formula	space group	theory	remark	mixing enthalpy with respect to P6/mmm SrAg3Ga2 and P6/mmm SrAg3Al2 [meV atom⁻¹]
Sr2Ag6Al3Ga	No. 187	LDA	doubtful: it includes the strain energy of another functional's geometry	0.141